Computed values

TiPd2Te4Se2 (#156), two-dimensional crystal, 2 layers thick / PBE+D3(BJ) (remark: doubtful) / work function: 5.3 eV